[GGA-PBEsol] CdH6IrNa (F-43m, #216): C44 = 29.96 GPa, Hill-averaged Poisson ratio = 0.296, speed of sound (longitudinal, polycrystalline) = 3.852 km s⁻¹, polycrystalline transverse sound velocity = 2.072 km s⁻¹, Debye characteristic temperature from elastic data = 329.4 K
[PET-OMat-S (machine-learned potential)] Bi3Cd2KMg2 (R-3m, #166): C44 = 8.81 GPa, Hill-averaged Poisson ratio = 0.304, speed of sound (longitudinal, polycrystalline) = 2.515 km s⁻¹, polycrystalline transverse sound velocity = 1.335 km s⁻¹, Debye characteristic temperature from elastic data = 137.6 K
[GGA-PBEsol] In5PAs3Sb (R3m): C44 = 22.22 GPa, Hill-averaged Poisson ratio = 0.302, Vickers hardness predicted by an empirical model = 3.702 GPa, speed of sound (longitudinal, polycrystalline) = 3.975 km s⁻¹, polycrystalline transverse sound velocity = 2.116 km s⁻¹, Debye characteristic temperature from elastic data = 229.5 K
[rVV10+U] ErPPt (F-43m, #216): C44 = 17.13 GPa, maximum site-projected spin moment = 3.014 μB, Hill-averaged Poisson ratio = 0.416, speed of sound (longitudinal, polycrystalline) = 3.573 km s⁻¹, polycrystalline transverse sound velocity = 1.354 km s⁻¹, Debye characteristic temperature from elastic data = 165.5 K
[GGA-PBEsol] As2C2Ti3Zr (P3m1, #156): C44 = 151.3 GPa, Hill-averaged Poisson ratio = 0.305, speed of sound (longitudinal, polycrystalline) = 6.747 km s⁻¹, polycrystalline transverse sound velocity = 3.571 km s⁻¹, Debye characteristic temperature from elastic data = 497.0 K
[GGA-PBEsol] In8N5P3 (P3m1, #156): C44 = 32.34 GPa, Hill-averaged Poisson ratio = 0.327, Vickers hardness predicted by an empirical model = 5.641 GPa, speed of sound (longitudinal, polycrystalline) = 4.929 km s⁻¹, polycrystalline transverse sound velocity = 2.497 km s⁻¹, Debye characteristic temperature from elastic data = 313.8 K
[GGA-PBEsol] As2Ga3Sb (P3m1, #156): C44 = 33.00 GPa, Hill-averaged Poisson ratio = 0.257, Vickers hardness predicted by an empirical model = 5.368 GPa, speed of sound (longitudinal, polycrystalline) = 4.487 km s⁻¹, polycrystalline transverse sound velocity = 2.567 km s⁻¹, Debye characteristic temperature from elastic data = 291.7 K
[MACE-MPA-0 (machine-learned potential)] Zr4PdAg3 (P4/mmm): C44 = 51.89 GPa, Hill-averaged Poisson ratio = 0.379, speed of sound (longitudinal, polycrystalline) = 4.132 km s⁻¹, polycrystalline transverse sound velocity = 1.825 km s⁻¹, Debye characteristic temperature from elastic data = 227.2 K
[SevenNet-l3i5 (machine-learned potential)] Al4Pt5W (P4/mmm, #123): C44 = 24.77 GPa, Hill-averaged Poisson ratio = 0.418, speed of sound (longitudinal, polycrystalline) = 3.957 km s⁻¹, polycrystalline transverse sound velocity = 1.486 km s⁻¹, Debye characteristic temperature from elastic data = 204.6 K
[GGA-PBEsol] As3Ga6N2P (P3m1, #156): C44 = 41.95 GPa, Hill-averaged Poisson ratio = 0.294, Vickers hardness predicted by an empirical model = 6.248 GPa, speed of sound (longitudinal, polycrystalline) = 5.165 km s⁻¹, polycrystalline transverse sound velocity = 2.789 km s⁻¹, Debye characteristic temperature from elastic data = 351.9 K
[PET-OMat-S (machine-learned potential)] Mo4Nb (R-3m, #166): C44 = 113.6 GPa, Hill-averaged Poisson ratio = 0.319, speed of sound (longitudinal, polycrystalline) = 6.101 km s⁻¹, polycrystalline transverse sound velocity = 3.149 km s⁻¹, Debye characteristic temperature from elastic data = 414.5 K [measured: Nb0.2Mo0.8 (alloy, bcc, Im-3m): Debye temperature = 461 K (calorimetric)]
[GGA-PBEsol] In3Mg (Pm-3m, #221): C44 = 11.39 GPa, Hill-averaged Poisson ratio = 0.403, speed of sound (longitudinal, polycrystalline) = 3.021 km s⁻¹, polycrystalline transverse sound velocity = 1.220 km s⁻¹, Debye characteristic temperature from elastic data = 142.9 K
[PET-OMat-S (machine-learned potential)] CuIn5S4Se4 (P-42m): C44 = 21.25 GPa, Hill-averaged Poisson ratio = 0.265, speed of sound (longitudinal, polycrystalline) = 3.235 km s⁻¹, polycrystalline transverse sound velocity = 1.829 km s⁻¹, Debye characteristic temperature from elastic data = 200.4 K
[MACE-MPA-0 (machine-learned potential)] Ti3Co2Ga3 (P-62m): C44 = 77.37 GPa, Hill-averaged Poisson ratio = 0.299, speed of sound (longitudinal, polycrystalline) = 5.843 km s⁻¹, polycrystalline transverse sound velocity = 3.129 km s⁻¹, Debye characteristic temperature from elastic data = 429.0 K
[LDA] Au2CaSe2 (P-3m1, #164): C44 = 1.95 GPa, Hill-averaged Poisson ratio = 0.423
[PET-MAD-S 1.6 (machine-learned potential)] FrLuS2 (P6_3/mmc, #194): C44 = 17.73 GPa, Hill-averaged Poisson ratio = 0.262, speed of sound (longitudinal, polycrystalline) = 3.414 km s⁻¹, polycrystalline transverse sound velocity = 1.938 km s⁻¹, Debye characteristic temperature from elastic data = 209.6 K